DFT results

Compound  Symmetry  System  Theory  Remark  Result
O interstitial in amorphous In-Ga-O (In:Ga = 1:5)  -  site where the 0 charge state forms a peroxide anion, each O coordinated to two Ga, at 1.97 and 2.01 Å for one O and 1.92 and 2.02 Å for the other  DFT-r2SCAN  a learned potential made the glass; not checked against measurements, and a related check on crystals missed; the RPA puts such levels lower in energy; one site in one model; includes a lasting rearrangement of the glass  transition level below conduction band (0/-2) 1.25 eV
interstitial O in amorphous In-Zn oxide (In:Zn = 5:1)  -  at a site where it rests at charge 0 as a peroxide ion, with O bonded to Zn at 1.98 Å, Zn at 2.05 Å, In at 2.22 Å, and O bonded to Zn at 2.01 Å, In at 2.42 Å, In at 2.44 Å  DFT-HSE06  a learned potential made the glass; not checked against measurements, and a related check on crystals missed; a single hole may be bound too weakly; one site in one model; includes a lasting rearrangement of the glass; a lower form of another sort isn't counted  transition level below conduction band (-1/-2) 1.05 eV; transition level above valence band (-1/-2) 0.86 eV
an O vacancy holding two H in amorphous InGaZnO4 of low density (4.75 g/cm³)  -  mean over sites  DFT-r2SCAN  a learned potential made the glass; not checked against measurements; the RPA puts such levels lower in energy  transition level below conduction band (+2/0) -0.29 eV
molybdenite (MoS2)  P6_3/mmc, hexagonal  Au in an interstitial position (Au_i)  DD-RSH-CAM  a lower state may be missing; spin-orbit coupling matters here, and is left out; less sure for a partly filled d or f shell; a charge may not be stable; this method missed its lab check  transition level below conduction band (+1/0) 0.20 eV; transition level below conduction band (0/-1) 0.15 eV
self-trapped holes (a peroxide at charge +2) in amorphous In-Ga-Zn oxide (In:Ga:Zn = 2:3:1)  -  on atoms up to a few Å from a valence-band-edge O atom initially bound to Ga at 1.86 Å, Zn at 1.88 Å and In at 2.06 Å  DFT-HSE06  a learned potential made the glass; not checked against measurements, and a related check on crystals missed; one site in one model  transition level below conduction band (+2/0) 1.70 eV; transition level above valence band (+2/0) 0.91 eV
O_i in a-Ga2O3  -  site where the 0 charge state forms a peroxide anion, each O coordinated to two Ga, at 1.97 and 1.98 Å for one O and 1.94 and 1.95 Å for the other  HSE06 (relaxed in HSE06)  a learned potential made the glass; not checked against measurements, and a related check on crystals missed; one site in one model; includes a lasting rearrangement of the glass  transition level below conduction band (-1/-2) 2.06 eV; transition level above valence band (0/-2) 1.94 eV; transition level above valence band (-1/-2) 1.55 eV
H_O in a-SnZnO (Sn:Zn = 1:1)  -  mean across sites  HISS  a learned potential made the glass; not checked against measurements; some of its traps are shallow in r2SCAN, and may ionise in a larger cell  transition level below conduction band (+1/-1) -0.21 eV; transition level below conduction band (+1/-1, after any downhill hop at each charge) -0.41 eV
V_O in amorphous In-Ga-Zn-O (In:Ga:Zn = 3:1:1 at. ratio)  -  model 7 (168 atoms/cell)  DFT-r2SCAN  a learned potential made the glass; not checked against measurements; the RPA puts such levels lower in energy  transition level below conduction band (+2/0, between each charge's most stable site) -0.68 eV